{"compound": "(101) surface of α-cristobalite SiO₂ with NH₂ at a coverage of 4.9 nm⁻²", "system": "C atom (in C9H24HfN3; bonded to 3 H and C; one of 3 alike) of the adsorbed product of the step N-H* + Hf(NEtMe)4 → N-Hf(NEtMe)3* + HNEtMe, at a coverage of 0.61/nm²", "method": "r2SCAN ΔSCF on r2SCAN+rVV10 geometries", "remark": "not checked against measurements; one of several forms of this termination; the surface is metastable, as it has a lower form; the product may have lower forms", "C 1s BE shift referenced to C attached to 3 H and one C in TEMAHf vapor [eV]": -1.11, "initial-state part of the C 1s shift (relative to C bonded to 3 H and C in gaseous Hf(NEtMe)4) [eV]": -0.41, "final-state (screening) part of the C 1s shift (relative to C bonded to 3 H and C in gaseous Hf(NEtMe)4) [eV]": -0.70}
{"compound": "2H-WS₂", "system": "C–C defect pair (CS–CS), 2H polytype, at the measured lattice, charge -2, atom: C with 1 C at 1.74 Å and 3 W at 2.03 Å, part of the defect", "method": "HSE06 ΔSCF on r2SCAN geometries", "remark": "such values missed their lab check", "ΔEB(C 1s) relative to C_S (q = -2) [eV]": 0.87}